{"compound": "H-terminated Ge(110) (one H per surface Ge atom)", "system": "etch step (*Ge)(*GeH)2Ge• + CCl4(g) → (*Ge)(*GeH)2GeCl + CCl3(g) (the dangling bond taking Cl from CCl4), cell area 1.36 nm²", "method": "r²SCAN+rVV10", "length of the newly formed Ge–Cl bond in the product [angstrom]": 2.21}